DFT results

Ba2MnO3 (C2/c), N substituting for O (site 2 of 4), 1 in 12; r²SCAN+rVV10 (remark: not the ground state); calculated widest band gap in the vicinity of the Fermi level: 0.501 eV; calculated highest occupied to lowest unoccupied eigenvalue gap: 0.501 eV
MgSe2Zn (#8), biaxially strained by +0.8% in the (10-10) plane ({211} in cubic notation); LAK; calculated widest band gap in the vicinity of the Fermi level: 2.642 eV; calculated highest occupied to lowest unoccupied eigenvalue gap: 2.642 eV
KNa2P (Pmmn), neutral F interstitial, 32-atom cell; optB88-vdW; calculated widest band gap in the vicinity of the Fermi level: 0.490 eV; calculated highest occupied to lowest unoccupied eigenvalue gap: 0.000 eV
hexagonal GeSb4Te7, Zn_Ge defect, on 1 of 4 sublattice sites; HSEsol; calculated widest band gap in the vicinity of the Fermi level: 0.412 eV; calculated highest occupied to lowest unoccupied eigenvalue gap: 0.412 eV [measured: GeSb4Te7 (amorphous): optical gap 0.5 eV (film, optical transmission)]